Calculated properties

Hf0.5Zr0.5O2 (polar orthorhombic Pca2₁) doped with Ca on 3.12% of the cation sublattice and charge-balanced by vacancies on 1.56% of O sites, (111) film at -1% biaxial strain, one quasi-random Zr16Hf15CaO63 cell, uniform polarization reversal with the polar and spacer layers swapping roles; GGA-PBEsol (remark: not checked against measurements); polarization switching barrier 51.9 meV per formula unit; energy difference between the reversed and initial states at fixed dopant positions 21.9 meV per formula unit; c-axis spontaneous polarization, half the polarization change on switching 51.3 μC/cm²
polar orthorhombic (Pca21) HfO2 with Ca on 3.12% of the cation sites and compensating vacancies on 1.56% of the O sites, (001) film at 0% biaxial strain, one quasi-random Hf31CaO63 cell, uniform polarization reversal with the polar and spacer layers swapping roles; r2SCAN+rVV10 (remark: not checked against measurements; the band's highest image may be no saddle); polarization switching barrier 71.9 meV per formula unit
HfO2 in space group Pca2₁ (No. 29), (001) film at +3% biaxial strain, uniform polarization reversal with the polar and spacer layers swapping roles; RPA@r2SCAN on r2SCAN+rVV10 geometries (remark: not checked against measurements); polarization switching barrier 54.5 meV per formula unit
HfO2 (Pca2₁) doped with Ti at 6.25% of the cation sublattice, (111) film at -3% biaxial strain, one quasi-random Hf30Ti2O64 cell, lowest unconstrained path found for polarization reversal in 32 formula units; r²SCAN (remark: not checked against measurements; the path passes a structure below both polar states); polarization switching barrier 18.4 meV per formula unit
wz-Ga0.75Sc0.25N with a cation-site In concentration of 8.33%, stress-free, one quasi-random Ga32Sc12In4N48 cell, lowest unconstrained path found for polarization reversal in 48 formula units; DFT-LDA (remark: not checked against measurements); polarization switching barrier 89.8 meV per formula unit
ZrO2 in space group Pca2₁ (No. 29), (001) film at -1% biaxial strain, uniform polarization reversal with the polar and spacer layers swapping roles; GGA-PBEsol (remark: not checked against measurements); polarization switching barrier 43.4 meV per formula unit; c-axis spontaneous polarization, half the polarization change on switching 57.8 μC/cm²
HfO2:Zr in the polar orthorhombic phase at 75% cation substitution, the dopants filling adjacent (100) cation planes in turn, stress-free, Zr24Hf8O64 cell, uniform polarization reversal with the polar and spacer layers swapping roles; r2SCAN+rVV10 (remark: not checked against measurements; another path to the same state is lower); polarization switching barrier 103.6 meV per formula unit
Hf0.5Zr0.5O2 (polar orthorhombic Pca2₁) doped with Ga on 6.25% of the cation sublattice and charge-balanced by vacancies on 1.56% of O sites, (111) film at +1% biaxial strain, one quasi-random Hf15Zr15Ga2O63 cell, lowest unconstrained path found for polarization reversal in 32 formula units; DFT-LDA (remark: not checked against measurements); polarization switching barrier 31.9 meV per formula unit